Crystal, Symmetry, System, Theory, Remark, Result
bixbyite In2O3, Ia-3, "Hf on In's site next to N on O's site, in its lowest form at each charge", DFT-r2SCAN, the pair may not be bound; the supercell may bias an open shell's anisotropy; not checked against measurements, "(dE_f/dε_∥)_min over orientations, (001) biaxial strain, tension positive, q = +1, EF = E_VBM -39 meV/%; (dE_f/dε_∥)_max over orientations, (001) biaxial strain, tension positive, q = +1, EF = E_VBM -1 meV/%; lowest slope of formation energy vs. tensile strain among defect orientations, uniaxial stress along [110], charge +1, Fermi level at the valence band maximum -23 meV/%; maximum strain derivative of the defect formation energy over orientations, uniaxial tension along [110], charge state +1, Fermi level at the VBM 2 meV/%"
GaN, -, "defect pair of a Fe substitutional on Ga and an As substitutional on N (Fe_Ga–As_N), charge +2, spin 5/2, about Cs symmetry, nucleus: Ga with 4 N at 1.91 to 1.98 Å, 2.78 Å from the atom with the most spin", DD-PBE0 on HSE06 geometries, a state with opposed spins is lower; not HSE06's ground state; the isotropic part lacks core polarization, "⁶⁹Ga isotropic hyperfine coupling 4.37 MHz; b(⁶⁹Ga) (axial hf term, A∥ = a + 2b) 0.65 MHz"
B-doped silica glass with B/Si = 4/15 (simulated as Si30B8O72), -, "reaction Si-O + HCl → Si-Cl + H-O of one molecule with one Si-O bond, transition state of the reaction at one 1.62 Å bond chosen for a low-energy saddle point, where the Si under attack has 4 O neighbours and the leaving O has 2 Si, its other bond lying at 127° to this one", r2SCAN+rVV10, the glass is a bond-switching model, net charge on the attacked Si by Bader partitioning 3.22 e; partial charge (Bader) on the leaving O -1.55 e; Bader charge of the molecule-derived Cl -0.71 e; Bader charge of the transferred hydrogen 0.66 e
amorphous In-Ga-Zn-O (In:Ga:Zn = 1:3:2), -, "O atom (neighbours Ga at 1.87 Å (which has 4 O), Zn at 1.95 Å (5 O), Zn at 2.12 Å (4 O), Zn at 2.15 Å (4 O)), defect-free, melt-quenched sample 6, broadened by 1 eV, energy scale aligned to the experimental peak of ZnO", LAK with a full core hole on r2SCAN geometries, such values missed their lab check; a learned potential made the glass, leading-edge position of the O K-edge XAS at σ_abs = 0.25 Mb 532.38 eV; centre of gravity of the oxygen K-edge X-ray absorption spectrum over 528–548 eV 538.46 eV; photon energy of the 1st of 2 absorption maxima at the oxygen K edge 534.6 eV; energy of the 2nd of 2 peaks in the O K-edge XANES 545.2 eV
"Ge–O bond-breaking reaction in acid hydrolysis of SiGe oxide with H3O⁺(aq), modeled by the Ge(OH)3-OSiH3 cluster", -, "microsolvated with 1 extra H2O, 1 mol·L⁻¹ etchant, associative (via adduct)", LC-ωPBE-D3(BJ)/SMD//B3LYP-D4, "this method missed its lab check; with so few waters the separated reactants lie too high, so the etchant seems too reactive", "free energy of the pre-reaction complex with respect to the isolated reactants at 25 °C 24.5 kJ/mol; relative Gibbs energy of intermediate 1 (adduct, 25 °C, separated reactants = 0) 64.9 kJ/mol; G(INT2, adduct) − G(separated reactants) at 25 °C 46.9 kJ/mol; TS3 free energy vs. free reactants (H transfer with Ge-O bond rupture, 25 °C) 53.6 kJ/mol; free energy of the product complex with respect to the isolated reactants at 25 °C 41.8 kJ/mol"
vacuum-separated ZrO2 (100) slab containing 3 cation layers and constructed from the monoclinic structure (space group P21/c), -, clean surface, r2SCAN+rVV10, not checked against measurements; it may have no barrier to the lower form; only metastable, excess energy over the most stable geometry identified for the same slab 336 meV per cation
amorphous Al2O3 on amorphous SiO2, -, O atom (bonded to 1 Si at 1.70 Å and 2 Al at 1.78 to 1.86 Å; 4.0 Å from the defect's centre; 0.6 Å into the amorphous Al2O3 from the interface) at an O vacancy with added 2 H (charge +4; 2.4 Å into the amorphous Al2O3 from the interface) in a stack, r2SCAN ΔSCF on HSE06 geometries, atoms' shifts narrowly missed their lab check; one small model of the interface; includes a wider rearrangement of the stack; an unsure alignment; atoms move off their sites; the passivant doesn't stay bonded at the defect, O 1s binding energy shift relative to the average inside the defect-free amorphous Al2O3 2.32 eV
bare RuAl(110), -, "ordered monolayer of the amine C8H19N (R-NH2 → RNH2*, R = octyl), 5.32 molecules per nm², 2 per cell", rev-vdW-DF2, r2SCAN+rVV10's magnetism here may be an artefact, tail gauche bond count 0 per cell; average number of bonds anchoring the adsorbate to the surface 1 per molecule; average length of the bonds between the molecule's nitrogen and surface ruthenium 2.27 angstrom
hydroxylated MgO(111) with 9.8 of its 13.1 bridging OH groups per nm² replaced by Br, -, "reaction OH(surface) + HBr(g) → Br(surface) + H2O(g), A = 0.92 nm² per surface cell", rev-vdW-DF2//r2SCAN+rVV10, "not checked against measurements; a rebuilt layer, which a real surface needn't reach", "cumulative average reaction energy up to this coverage, starting from zero 0.33 eV; average ΔE of reaction over the coverage range from 6.6 per nm² to the present coverage 0.44 eV"
"bare WC(0001), ending in W", -, "ordered monolayer of the thiol C10H5F17S (R-SH → RS* + ½ H2, R = 1H,1H,2H,2H-perfluorodecyl), 2.73 molecules/nm², 1 per cell", rev-vdW-DF2, -, tail gauche bond count 1 per cell; average number of bonds anchoring the adsorbate to the surface 3 per molecule; average length of the bonds between the molecule's sulfur and surface tungsten 2.42 angstrom
bare (0001)-oriented Ru, -, "band of the umbrella of CH3 bonded to three Ru (one mode per cell) at the reacting site after the step AlMe2(OiPr) → AlMe(OiPr)* + Me*, A_cell = 1.0 nm²", rev-vdW-DF2, not checked against measurements; the product may have lower forms, IR intensity per cell with the field normal to the surface 10 km/mol
amorphous In-Ga-Zn-O (In:Ga:Zn = 1:2:1), -, "O atom (bonded to 3 Ga; 2.51 Å from the defect) at an O vacancy with one H 3.3 Å away (charge -1; as H on metal; the missing O was bonded to 2 Ga and 1 Zn; the metals nearest to the vacant site are In at 1.5 Å, Ga at 1.8 Å, Zn at 2.1 Å, In at 3.2 Å and Ga at 3.3 Å)", DFT-r2SCAN, "not checked against measurements; a learned potential made the glass; metals trap two of the electrons, and in HSE06 such forms are almost never as stable as charge +1; without the cell's charged background, about 0.2 eV higher per unit of positive charge; with the core hole its sign may differ", "O 1s binding energy shift in the initial-state approximation, relative to the O mean in the pristine film 0.03 eV; O 1s BE shift (initial state only, same atom, defective minus pristine) -0.25 eV"
a-InZnO (In:Zn = 1:3), -, "Zn atom (neighbours O at 1.99, 2.00 and 2.02 Å; H at 1.55 Å; nearest metal Zn at 2.93 Å; 1.55 Å from the defect) at interstitial H (charge -1; as H on metal; nearest metals Zn at 1.5 Å, Zn at 1.8 Å, Zn at 2.1 Å, Zn at 2.7 Å and Zn at 3.1 Å)", LAK on r2SCAN geometries, such values missed their lab check; a learned potential made the glass; usually not the lowest form at this charge, nuclear quadrupole coupling constant C_Q of ⁶⁷Zn -16.1 MHz; EFG asymmetry parameter η 0.63
amorphous Ga-Zn oxide (Ga:Zn = 2:1), -, "Ga atom (with a share of the trapped electrons; neighbours O at 1.84, 1.91 and 2.28 Å; nearest metal Zn at 2.36 Å; 3.2 Å from the defect) at interstitial H (charge -1; as a hydroxyl; nearest metals Ga at 2.4 Å, Zn at 2.5 Å, Zn at 2.6 Å, Zn at 2.6 Å and Ga at 2.7 Å)", DFT-r2SCAN, such values missed their lab check; a learned potential made the glass; metals trap two of the electrons; includes a lasting rearrangement of the glass, quadrupole interaction constant C_Q of the ⁷¹Ga nucleus 42.8 MHz; EFG asymmetry parameter η 0.83
amorphous ZrF4, -, "reaction Zr(C2H5)3* + F* + Zn(C2H5)2(g) → Zr(C2H5)4* + ZnF(C2H5)(g) at a top Zr atom (originally bonded to 6 F), 1.39 nm² cell", RPBE//r2SCAN+rVV10, not checked against measurements; one site of one small amorphous model, ΔE_uptake of the ligand 2.06 eV
4H-SiC, -, "defect pair of a C monovacancy and a vanadium substitutional on Si, 4H polytype, charge 0, spin 1/2, on the hexagonal site of C and the hexagonal site of Si, about Cs symmetry, nucleus: C with 3 Si at 1.86 to 1.89 Å and 1 V at 2.05 Å, 2.05 Å from the atom with the most spin, mean of 2 alike", DFT-HSE06, -, isotropic ¹³C hyperfine coupling constant -24.1 MHz; axial component b of the carbon-13 hyperfine tensor (A∥ = a + 2b) -0.52 MHz; site spin magnetisation (Voronoi-cell integration) -0.018 electrons; s-orbital spin population in the atom's PAW sphere -0.004 electrons; p-projected spin magnetization within the atom's PAW sphere -0.021 electrons